First-principles data

We ran GGA-PBEsol on a Sc dopant on a C site in zinc-blende silicon carbide (charge state +1, Sc relaxed off-center, resembling an interstitial–vacancy pair) (remark: from a small supercell, whose images affect the defect strongly) and found that its distance r(Sc–C) to the 3 nearest C atoms adjacent to Sc or to its site before relaxation is 2.13 angstrom, its spring constant for stretching between scandium and each of the 3 closest carbon atoms adjacent to it or to its initial position is 8.8 eV/Å², its distance r(Sc–Si) to the 3 nearest Si atoms adjacent to Sc or to its site before relaxation is 2.31 angstrom, its spring constant for stretching between scandium and each of the 3 closest silicon atoms adjacent to it or to its initial position is 14.6 eV/Å², its Sc–Si distance (4th nearest Si among the neighbors of Sc and of its original site) is 2.95 angstrom and its Sc–Si stretching force constant for the 4th nearest Si among the neighbors of Sc and of its initial site is 1.2 eV/Å².
When the I2-type BSF on (0001) in Hf (hafnium) (No. 194) is calculated with r²SCAN (remark: rough), the excess volume per unit fault area, ΔV/A is 0.10 angstrom.
We ran HSE06 on r2SCAN+rVV10 geometries on niobium-doped 2H-MoSe2 (P63/mmc) at a doping concentration of 2.0×10²¹ cm⁻³ (12.5% of Mo sites) (layered crystal in bulk form, neutral dopant superlattice, r2SCAN+rVV10 cell parameters of the undoped host, SOC excluded) (remark: not checked against measurements) and found that its energy of the conduction valley at 0.25 of the way from K to H relative to the band edge (undoped host) is 0.171 eV, its change on doping in the energy of the conduction valley at 0.25 of the way from K to H relative to the band edge is 0.034 eV, its depth of the valence valley at K below the valence band edge (undoped host) is 0.274 eV and its change on doping in the depth of the valence valley at K below the valence band edge is 0.081 eV.
We ran r²SCAN on Al on Mo sites at the (211) twin boundary in C11b MoSi2 (1 solute atom per 0.85 nm²) (remark: not checked against measurements) and found that its change in ideal work of separation per segregant atom, Rice-Wang thermodynamic model, segregant at its most favourable site on either fracture surface (negative if embrittling) is -1.82 eV, its ΔW_sep (solute at its lowest-energy fracture-surface site) is -0.34 J/m² and its fracture-surface segregation energy, lowest over the sites of both surfaces, relative to substitutional solute in bulk MoSi2 (negative = attractive) is -3.52 eV.
We ran LAK on r2SCAN geometries on an In atom (neighbours O at 2.09, 2.12, 2.15, 2.17 and 2.21 Å; nearest metal Ga at 3.00 Å; 2.11 Å from the defect) at an O vacancy (charge +1; the missing O was bonded to 1 In, 1 Ga and 2 Zn; nearest metals Ga at 1.6 Å, In at 2.1 Å, Zn at 2.5 Å, Zn at 2.5 Å and Zn at 3.7 Å) in melt-quenched amorphous InGaZnO4 (quench rate 3 K/ps) (remark: a learned potential made the glass; this form is never the stable one in HSE06) and found that its s-channel spin population in the atom's projector augmented-wave sphere is 0.008 electrons, its α minus β p-electron population in the atom's PAW sphere is 0.010 electrons and its d spin density integrated over the atom's PAW sphere is 0.009 electrons.
When gaseous Si2H5 (name: disilanyl radical) is calculated with CCSD(T)//ωB97X-D3(BJ), the AIE is 7.63 eV.
We ran r2SCAN+rVV10 on ZrCl4 adsorbed on fluorinated anatase TiO2(101), with 5.2 terminal F and 5.2 bridging F per nm² (coverage 0.86 per nm², intact) and found that its surface deformation energy is 0.11 eV, its molecular deformation energy on adsorption is 0.18 eV, its interaction energy between the deformed adsorbate and the deformed surface is -0.85 eV, its nonlocal dispersion contribution to the adsorption energy is -0.35 eV, its ΔE_ZPE on adsorption is 0.02 eV and its highest normal-mode wavenumber of the adsorbate in the harmonic approximation is 409 cm-1.
We ran HSE on orthorhombic ScRuSi (remark: not checked against measurements) and found that its spin-summed Fermi surface area is 21.9 Å⁻², its ⟨vF⟩ is 3.52 ×10⁵ m/s and its g(EF), electronic density of states per atom at the Fermi level is 0.700 states/(eV atom).
When the SnF + O⁺ + 2e⁻ channel in the electron ionization of gas-phase SnOF is calculated with PBE0-D3(BJ)//ωB97X-D3(BJ) (remark: not checked against measurements), the Eth (thermochemical, 0 K) is 17.23 eV.
We ran B2GP-PLYP-D3(BJ)//ωB97X-D3(BJ) on the gas-phase dissociative ionization e⁻ + SiCl2(NMe2)2 → SiCl(NMe2)2⁺ + Cl + 2 e⁻ (remark: not checked against measurements) and found that its Eth (thermochemical, 0 K) is 10.58 eV.
We ran rev-vdW-DF2//r2SCAN+rVV10 on the reaction O-SiH2I* + OH → O-SiH2(OH)* + I (ligand's substitution by a radical; following O-H* + SiH2I2 → O-SiH2I* + HI; the grafted Si is bonded to one O of the surface) on low-cristobalite SiO2(101) with 4.9 single silanol groups per square nanometre (slab model with a 1.63 nm² lateral cell) (remark: not checked against measurements; no saddle was found) and found that its overall barrier height, largest energy difference between any state and a later, higher one, counting desorption is 0.23 eV.
When F-doped stepped Ru(10-15) (one dopant atom on the Ru site 3.9 Å below the surface) is calculated with RPBE on rescaled rev-vdW-DF2 geometries (remark: the same calculation in rev-vdW-DF2 missed its lab check on pure metals), the F_Ru defect formation energy with chemical potentials fixed by gas-phase HF minus ½ H2 for F and the elemental solid for Ru is 4.66 eV.